First-principles data

r2SCAN run on Ba2SrGa2Si2 (Immm) finished: C44 = 20.9 GPa, C55 = 17.3 GPa, C66 = 36.1 GPa
r²SCAN+rVV10 run on Na3NpGe2Te6 (C2/m) finished: DOS at the Fermi level = 0.37 per eV per atom
r2SCAN run on Pd4AgAu (Cmmm) finished: calculated band gap including spin-orbit coupling = 0.00 eV
r2SCAN run on Y4GaAlO (Cmcm) finished: Al 3p orbital occupancy per atom = 2.6, aluminum 3p band centre (filled states only, Fermi level at zero) = -1.44 eV, O 2p orbital occupancy per atom = 4.8, oxygen 2p band centre (filled states only, Fermi level at zero) = -6.21 eV
r2SCAN run on Sc8GeAs3Se4 (R-3m) finished: Sc–Ge nearest-neighbor distance = 2.67 Å, Sc–As nearest-neighbor distance = 2.69 Å, Sc–Se nearest-neighbor distance = 2.79 Å
r²SCAN+rVV10 run on TlSmS2 (R-3m) finished: bulk-to-shear modulus ratio = 1.78, longitudinal wave speed cL = 3.70 km s⁻¹, speed of sound (transverse waves) = 2.09 km s⁻¹, Debye-averaged speed of sound = 2.33 km s⁻¹, Debye temperature = 231 K, κph,min = 0.49 W m⁻¹ K⁻¹
r2SCAN run on MoPd2Pt (I4/mmm) finished: ε′(633 nm) = 4.3, optical dielectric constant (imaginary part, 633 nm) = 46
r2SCAN run on Zn4Ga4Al (I4/mmm) finished: DOS at the Fermi level = 0.33 per eV per atom
r²SCAN+rVV10 run on Hg2NbBr5 (I4mm) finished: Hg 5d PDOS at EF (states/eV/Hg atom) = 0.004, Nb 4d PDOS at EF (states/eV/Nb atom) = 0.87, Br 4p PDOS at EF (states/eV/Br atom) = 0.091
r2SCAN run on HfZr2IrAg2Al3 (Amm2) finished: magnitude of the Zr quadrupole coupling constant = 17.3 MHz, highest-frequency Zr NQR line = 5.20 MHz, Vzz at the Ag nucleus = -6.67 ×10²¹ V/m², EFG asymmetry (Ag) = 0.30
r2SCAN run on La2Ru5Ga9 (I4/mmm) finished: Ga 4s orbital occupancy per atom = 1.0, gallium 4s band centre (filled states only, Fermi level at zero) = -7.05 eV, Ga 4p orbital occupancy per atom = 2.0, gallium 4p band centre (filled states only, Fermi level at zero) = -3.73 eV
r2SCAN run on Ag4ZnGa7 (P-3m1) finished: Ag 4d orbital occupancy per atom = 9.8, silver 4d band centre (filled states only, Fermi level at zero) = -5.39 eV, Zn 3d orbital occupancy per atom = 10, zinc 3d band centre (filled states only, Fermi level at zero) = -7.81 eV, Ga 4s orbital occupancy per atom = 1.3, gallium 4s band centre (filled states only, Fermi level at zero) = -5.89 eV
r²SCAN+rVV10 run on Cs2SrZn2Se4 (C2/m) finished: formation enthalpy = -1.4 eV/atom
r²SCAN+rVV10 shifted to the HSE06 gap run on HgCdAt4 (P-4m2) finished: n(0) = 2.47, high-frequency dielectric constant = 6.12, RI at 589 nm = 2.81, zero-frequency electronic birefringence Δn(0) = 0.048, birefringence at 589 nm = 0.188, photon energy hν at the 1 per micron onset of direct absorption = 1.52 eV
HSE06 run on BiIrO4 (P21/c) finished: smallest principal electron effective mass = 0.83 m₀, electron effective mass along the heaviest direction = 1.6 m₀, DOS effective mass md* of the conduction band = 1.5 m₀, effective DOS Nc (T = 300 K) = 4.5e+19 cm⁻³, hole eff. mass = 0.87 m₀, mh* in the lightest direction = 0.46 m₀
r2SCAN run on LaPd2F11 (I4/mcm) finished: electron mass m* in the basal (ab) plane = 2.2 m₀, electron m* (∥ c) = 1.8 m₀